Mg2YNbO6 (space group Cc, no. 9) was studied in DFT (PBE) (remark: doubtful), where its hole effective mass (harmonic mean over directions) equals 4.085 mₑ.

GaAlP2 (space group P3m1, no. 156) ((11-20) in-plane biaxial strain of +2.4%, no out-of-plane cell relaxation) was studied in DFT (PBEsol), where its hole effective mass (harmonic mean over directions) equals 0.271 mₑ.

cubic CaZrO3 was studied in WC (remark: doubtful), where its hole effective mass (harmonic mean over directions) equals 1.237 mₑ.

YScSi2O7 (space group C2, no. 5) was studied in DFT (PBEsol) (remark: doubtful), where its hole effective mass (harmonic mean over directions) equals 2.271 mₑ.